crystal & symmetry & method & average distance between Ba and its 3 nearest neighbours [Å] & average distance between Sr and its 3 nearest neighbours [Å] \\
\hline
Ba3SrN2FBr & Pm & HSE & 2.736 & 2.684 \\